When B on Be's site next to interstitial H in wurtzite BeO (space group P63mc) (charge -2, C1 symmetry, local vibrational mode: the 2nd highest of 3, a bend or wag of H across its bond to B) is calculated with RPBE at r²SCAN's lattice, the harmonic frequency is 1303 cm^-1.
When the band of the Si-N stretch of NH2 bonded to Si (mixed with the motion of the slab's own bonds; 3 modes per cell) on (10-10)-oriented β-Si₃N₄ with 4.5 NH₂ and 4.5 NH surface species per nm² (computational cell 1.3 nm² in area) is calculated with rev-vdW-DF2 (remark: such values missed their lab check in r2SCAN+rVV10), the intensity-weighted centroid of the harmonic frequencies is 841 cm^-1.